Calculated properties

B8CuMn [C2/m] / GGA-PBE / D(E) averaged from about 0.2 eV below to about 0.2 eV above E_F: 0.283 states/eV per atom / spin polarization near the Fermi level: 3.43 % / max. atomic spin moment m_s: 0.529 μB
Al2As2Ga2PSb [Aem2], (010) biaxial strain, ε = -3% / GFN1-xTB (tight binding) / atomic volume: 22.7 Å^3/atom
HgSeTeZn [Pmm2] / PBE+D3(BJ) (remark: without LO-TO splitting) / highest phonon wavenumber at q = 0 (without LO–TO splitting): 168 cm^-1
C2CdO6Zn [R-3] / WC / m_h* (harmonic average over directions): 1.855 m₀